Formula, Space group, Theory, Result
RhScYZn, F-43m, r²SCAN, plasma frequency ω_p 5.44 eV; Fermi velocity v_F (rms) 6.18 ×10⁵ m/s; bulk resistivity × electron mean free path 10.5 ×10⁻¹⁶ Ω m²
Hf2IrNZr, Cmcm, r²SCAN, plasma frequency ω_p 3.19 eV; Fermi velocity v_F (rms) 3.88 ×10⁵ m/s; bulk resistivity × electron mean free path 19.7 ×10⁻¹⁶ Ω m²; minimum unscreened plasma frequency 2.48 eV; max. plasma freq. 3.83 eV; ρλ along the most favorable axis 14.1 ×10⁻¹⁶ Ω m²
Ca2GaSn2, P4/mbm, r²SCAN, plasma frequency ω_p 4.31 eV; Fermi velocity v_F (rms) 6.82 ×10⁵ m/s; bulk resistivity × electron mean free path 19.3 ×10⁻¹⁶ Ω m²; minimum unscreened plasma frequency 3.23 eV; max. plasma freq. 4.76 eV; ρλ along the most favorable axis 17.3 ×10⁻¹⁶ Ω m²
LaPd5Sn2, Immm, r²SCAN, plasma frequency ω_p 3.59 eV; Fermi velocity v_F (rms) 3.99 ×10⁵ m/s; bulk resistivity × electron mean free path 17.4 ×10⁻¹⁶ Ω m²; minimum unscreened plasma frequency 3.08 eV; max. plasma freq. 3.91 eV; ρλ along the most favorable axis 14.0 ×10⁻¹⁶ Ω m²
LaNi2Sn4Sr, Amm2, r²SCAN, plasma frequency ω_p 4.07 eV; Fermi velocity v_F (rms) 5.95 ×10⁵ m/s; bulk resistivity × electron mean free path 18.3 ×10⁻¹⁶ Ω m²; minimum unscreened plasma frequency 3.13 eV; max. plasma freq. 4.59 eV; ρλ along the most favorable axis 14.0 ×10⁻¹⁶ Ω m²
GaGeLaPt2, P4/nmm, r²SCAN, plasma frequency ω_p 4.53 eV; Fermi velocity v_F (rms) 5.40 ×10⁵ m/s; bulk resistivity × electron mean free path 13.4 ×10⁻¹⁶ Ω m²; minimum unscreened plasma frequency 2.89 eV; max. plasma freq. 5.15 eV; ρλ along the most favorable axis 10.3 ×10⁻¹⁶ Ω m²
Al4Au3InSr2, P-4m2, r²SCAN, plasma frequency ω_p 5.06 eV; Fermi velocity v_F (rms) 7.20 ×10⁵ m/s; bulk resistivity × electron mean free path 14.3 ×10⁻¹⁶ Ω m²; minimum unscreened plasma frequency 3.49 eV; max. plasma freq. 5.68 eV; ρλ along the most favorable axis 11.3 ×10⁻¹⁶ Ω m²
Ag5Au6Bi, Immm, r²SCAN, plasma frequency ω_p 5.36 eV; Fermi velocity v_F (rms) 8.44 ×10⁵ m/s; bulk resistivity × electron mean free path 15.4 ×10⁻¹⁶ Ω m²; minimum unscreened plasma frequency 5.25 eV; max. plasma freq. 5.52 eV; ρλ along the most favorable axis 14.6 ×10⁻¹⁶ Ω m²